Calculated properties

Si₃N₄, primary knock-on silicon atom, β-Si3N4 structure, bonded to 4 N, 182-atom cell at 0 K, kicked along [-0.9 -0.1 1 -0.09], 56° from pointing at a bonded neighbour, on a line that passes 1.3 Å from the N atom 3.0 Å ahead, one trajectory after a recoil of 81 eV; RPBE on r2SCAN geometries (remark: not checked against measurements); maximum potential energy along the trajectory relative to the perfect crystal: 53.18 eV
gas-phase dissociative electron attachment e⁻ + FeCpH(CO) → FeCp(CO)⁻ + H; B2GP-PLYP-D3(BJ)//ωB97X-D3(BJ) (remark: not checked against measurements); E_th (thermochemical, 0 K): 1.71 eV
wurtzite-structure Al₀.₇₅Sc₀.₂₅N with 6.25% cation-site occupancy by hafnium and 2.08% charge-compensating metal-site vacancies, (0001) film at -2% biaxial strain, one quasi-random Al32Sc12Hf3N48 cell, single domain; r2SCAN+rVV10 (remark: not checked against measurements); piezoelectric modulus e33: 2.25 C/m2; piezoelectric modulus e31: -0.74 C/m2; piezoelectric modulus e15: -0.36 C/m2; thin-film piezoelectric stress constant e31,f (clamped): -1.94 C/m2
RhAl (Pm-3m), F migration by the interstitial mechanism; r2SCAN meta-GGA (remark: not checked against measurements); activation barrier for 3D migration neglecting zero-point vibrational energy: 0.63 eV; ZPE-corrected migration barrier for 3D diffusion: 0.62 eV
AlCl₃* → AlCl₂* + Cl* on Al/Sc-terminated Al₃Sc(111); harmonic transition-state theory on rev-vdW-DF2 (remark: this method missed its lab check on barriers); lg(k_fwd/s⁻¹) at 200 °C: 11.8; lg(k_fwd/s⁻¹) at 300 °C: 11.9; lg(k_fwd/s⁻¹) at 400 °C: 12.0; log10 k_b (s⁻¹ per site, unit coverages) at 300 °C: 9.8; common logarithm of the reaction probability per molecule striking the surface from the gas at 300 °C: 0.0
monoclinic (P21/c) HfO2 with Dy on 6.25% of the cation sites and compensating vacancies on 1.56% of the O sites, stress-free, one quasi-random Hf30Dy2O63 cell; DFT-LDA (remark: not checked against measurements); shortest pseudocubic lattice parameter: 5.086 Å; intermediate pseudo-cubic cell parameter: 5.148 Å; pseudocubic long-axis length: 5.243 Å
MgO (Fm-3m), interstitial copper atom (Cuᵢ), charge +1; PBEsol (partly with r2SCAN force constants) + T-matrix (remark: not checked against measurements; the defect's scattering is probably a little low; a weak resonance can come from the cell's size; rough, as an atom is too loosely held to be harmonic); phonon frequency at the scattering resonance: 1.1 THz
the reaction H2O* + Cl* → HCl* + OH* on Ni/Si-terminated NiSi(111); optB88-vdW//rev-vdW-DF2 (remark: not checked against measurements); ΔE_rxn (species adsorbed separately): 0.42 eV
aqueous equilibrium [Ce(H2O)9]⁴⁺ + C2O4²⁻ ⇌ [Ce(C2O4)(H2O)6]²⁺ + 3 H2O, ligand, in any protonation state: oxalate; r2SCAN-D4/SMD//B3LYP-D4 with no outer waters (remark: the same calculation in ωB97M-V/SMD missed its lab check; the method's mean absolute error on like measurements is 8.8 log units); log10 of the association constant at 25 °C: 28.8
V_O near the SiO₂/Si(001) interface, 0.6 Å into the amorphous SiO2 from interface 2, at a site bonded to 2 Si; TASK (remark: one site in one model; the same calculation in HSE06 missed its lab check); U_eff (q = +1): -1.78 eV
InGaZnO4 (P2/m), Mg on Zn's site next to interstitial F, Ga and Zn ordered in rows, charge 0, spin 1/2, about C1 symmetry, nucleus: Zn with 5 O at 1.96 to 2.08 Å, 2.08 Å from the atom with the most spin; PBEsol on HSE06 geometries (remark: a lower, rearranged state exists; the isotropic part lacks core polarization); ⁶⁷Zn Fermi contact parameter a: -16.8 MHz; axial hyperfine parameter b(⁶⁷Zn) (where A∥ = a + 2b): 2.43 MHz
rutile TiO2 with 2 Er for Ti and 1 O vacancy in 8 formula units, lowest arrangement found, stress-free, space group Imm2, the ideal rutile cell's axes a ≤ b; r2SCAN+rVV10 (remark: not checked against measurements; undoped rutile TiO2 comes out much too soft; includes local shifts around the defects); polar displacement parallel to a averaged over titanium sites: 0.076 Å; mean Ti polar displacement ⟨u_b⟩: 0.076 Å; mean Ti polar displacement along the c axis: 0.000 Å; P_ion (formal charges): 10.0 μC cm⁻²
polar o-phase (Pca21) HfO₂ (001) film with 6 layers of metal ions and vacuum on both sides, polar axis c, with 1 × (O replaced by N on the positive face and H⁺ added on the negative face) per 26 Å² cell; HSE06 on r2SCAN+rVV10 geometries (remark: not checked against measurements; rough, as the bare film leaves this phase); total-energy change from the pristine slab per charge pair introduced at the surfaces, with NH₃ as reactant and H₂O as product (negative = exothermic): 3.108 eV
NO_ads on ruthenium (10-15); rev-vdW-DF2; change in zero-point vibrational energy (ZPVE) upon adsorption: 0.05 eV; adsorbate net charge from Bader charge analysis: -1.08 e; adsorbate-induced work function change, one adsorbate per 1.35 nm²: 0.07 eV; highest-frequency harmonic mode of the adsorbate: 685 cm-1
amorphous In-Ga mixed oxide with a molar In-to-Ga ratio of 1:1, Ga atom (bonded to 4 O at 1.84 to 1.91 Å), defect-free, quenched sample 2; HSE06 on r2SCAN geometries (remark: such values missed their lab check; a learned potential made the glass); ⁷¹Ga NMR quadrupolar coupling parameter C_Q: 12.9 MHz
gaseous BCl2(SMe), name: dichloro(methanethiolato)borane; ωB97M-V//ωB97X-D3(BJ); S 3p contribution to the hole orbital after ionisation without geometry relaxation: 75 %; Cl 3p contribution to the hole orbital after ionisation without geometry relaxation: 13 %; H 1s contribution to the hole orbital after ionisation without geometry relaxation: 5 %; B 2p contribution to the hole orbital after ionisation without geometry relaxation: 4 %; RMS radius of the vertically ionized orbital: 1.7 Å
the gas-phase abstraction Ir(EtCp)(chd) + CH3 → Ir(cyclo[C(CHCH3)CHCHCHCH])(chd) + CH4, chd: 1,3-cyclohexadiene; transition-state theory with Eckart tunneling on PBE0-D3(BJ)//ωB97X-D3(BJ) (remark: not checked against measurements); log10 of the high-pressure-limit rate constant (cm³ molecule⁻¹ s⁻¹) at 100 °C: -16.0; log10 of the high-pressure-limit rate constant (cm³ molecule⁻¹ s⁻¹) at 200 °C: -15.5; log10 of the high-pressure-limit rate constant (cm³ molecule⁻¹ s⁻¹) at 300 °C: -15.1; log10 of the high-pressure-limit rate constant (cm³ molecule⁻¹ s⁻¹) at 400 °C: -14.8
adlayer of NO on the Si termination of NiSi₂(111), 1.15 nm² cell; r2SCAN+rVV10//rev-vdW-DF2 (remark: not checked against measurements; the surface itself rearranges; at best metastable in rev-vdW-DF2; lies above a mixture of thinner and denser layers in rev-vdW-DF2); average chemisorption or physisorption energy per adsorbate at 11.3 per nm², negative if bound: -1.83 eV; average chemisorption or physisorption energy per adsorbate at 12.2 per nm², negative if bound: -1.64 eV
aqueous-phase H₂O₂ oxidation of the Si(OH)₃-SiH₃ cluster model of Si at its Si-Si bond, 2 further explicit waters, etchant at 1 mol/L, multistep oxidation; ωB97M-V/SMD//B3LYP-D4 (remark: this method missed its lab check; the change with temperature is unreliable); effective activation Gibbs energy at 80 °C (maximum rise above the lowest preceding minimum, reactants included): 105.2 kJ mol⁻¹; decadic logarithm of the Eyring–Polanyi rate per bond in s⁻¹ at 80 °C with etchant at 1 mol dm⁻³: -2.7
Dy-doped wurtzite AlN with Dy on 16.7% of cation sites, stress-free, one quasi-random Al40Dy8N48 cell, single domain; DFT-LDA (remark: not checked against measurements); piezoelectric modulus e33: 1.88 C/m2; piezoelectric modulus e31: -0.77 C/m2; piezoelectric modulus e15: -0.41 C/m2; thin-film piezoelectric stress constant e31,f (clamped): -1.59 C/m2
Ti in place of Hf at the 180° domain wall on (100) in polar orthorhombic (Pca21) HfO2, with the tetragonal pattern kept and the polar layers in register, charge 0, defect at (0, 0, 0) of the non-polar parent's cell, one defect per 51 Å² of wall, wall moving with oxygen staying in its cation tetrahedron; LDA on r2SCAN+rVV10 geometries (remark: not checked against measurements; depends on the cell's width); pristine-wall migration barrier for the same area of wall: 0.316 eV
wurtzite ZnO (P63mc), vacancy of O next to interstitial H, net spin 0 μB at charge +3 and 1 μB at charge +2, in a metastable form at charge +3; r2SCAN meta-GGA (remark: one charge is never the lowest (negative U); the pair isn't bound at some charges; one vibration describes it poorly; from an extrapolated curve; such barriers missed their lab check, and real ones can be far lower); classical electron capture barrier at charge +3 from the configuration coordinate diagram: 0.00 eV; nonradiative electron capture barrier in the Marcus approximation, charge state +3 before capture: 0.00 eV; Marcus activation energy for hole capture by the defect in charge state +2: 0.11 eV
alpha-Ga₂O₃ (R-3c), averaged over directions; r2SCAN + Boltzmann transport (3- and 4-phonon and isotope scattering) (remark: not checked against measurements); lattice contribution to the thermal conductivity at 200 K: 28.3 W/(m·K); lattice contribution to the thermal conductivity at 300 K: 16.3 W/(m·K); lattice contribution to the thermal conductivity at 400 K: 11.7 W/(m·K); lattice contribution to the thermal conductivity at 600 K: 7.52 W/(m·K) [experiment: Ga2O3 (β, C2/m): thermal conductivity 0.2 W/(cm K), or 20 W/(m K)]
surface step Ti(CH₃)Cl₃* + SiH₃* → Ti(CH₃)Cl₂* + SiH₃Cl* on the silicon-terminated (111) face of C54 TiSi₂; RPBE//rev-vdW-DF2; activation energy relative to the separately adsorbed reactants: 1.42 eV